Q: What does HSE06 + spin-orbit coupling give for electron carriers in Zn2Al2S5 (P2_1)?
A: The Seebeck coefficient at 600 K (doping 1e+21 per cm³) is -91 μV/K.

Task: estimate the HSE06 + spin-orbit coupling result for mobile holes (h⁺) in lead dioxide (PbO2) (C2/m).
Answer: Seebeck coefficient at 600 K (doping 1e+18 per cm³) 724 μV/K, Seebeck coefficient at 600 K (doping 1e+19 per cm³) 609 μV/K, Seebeck coefficient at 600 K (doping 1e+20 per cm³) 412 μV/K and Seebeck coefficient at 600 K (doping 1e+21 per cm³) 222 μV/K

Task: estimate the HSE06 + spin-orbit coupling result for electron carriers in Aurivillius-phase barium bismuth niobate.
Answer: Seebeck coefficient at 600 K (doping 1e+18 per cm³) -626 μV/K, Seebeck coefficient at 600 K (doping 1e+19 per cm³) -428 μV/K, Seebeck coefficient at 600 K (doping 1e+20 per cm³) -241 μV/K and Seebeck coefficient at 600 K (doping 1e+21 per cm³) -82 μV/K

Q: What does HSE06 + spin-orbit coupling give for mobile holes (h⁺) in Ba2PdHfO6 (Fm-3m)?
A: The Seebeck coefficient at 600 K (doping 1e+18 per cm³) is 855 μV/K, the Seebeck coefficient at 600 K (doping 1e+19 per cm³) is 656 μV/K, the Seebeck coefficient at 600 K (doping 1e+20 per cm³) is 459 μV/K and the Seebeck coefficient at 600 K (doping 1e+21 per cm³) is 267 μV/K.